First-principles data

Compound	System	Functional	Magnetic moment summed over the atomic spheres of the AlO at 63.91 fs [Bohr magnetons]	Magnetic moment summed over the atomic spheres of the AlO at 77.68 fs [Bohr magnetons]	Magnetic moment summed over the atomic spheres of the AlO at 93.59 fs [Bohr magnetons]	Magnetic moment summed over the atomic spheres of the AlO at 112.84 fs [Bohr magnetons]	Magnetic moment summed over the atomic spheres of the AlO at 133.06 fs [Bohr magnetons]	Magnetic moment summed over the atomic spheres of the AlO at 152.97 fs [Bohr magnetons]
pristine Al(111) after an uptake of 3.6 O atoms nm⁻²	recoil ejection of AlO from the surface, AlO kicked as a unit along the outward surface normal, shared ligands included, bound by 6 Al-Al, 1 Al-O and 2 O-Al bonds, Al 0.61 Å below the topmost atom, 0.83 nm² supercell, T = 0 K, one 12.33 eV recoil trajectory	r²SCAN molecular dynamics	0.00	0.00	0.20	0.29	0.37	0.38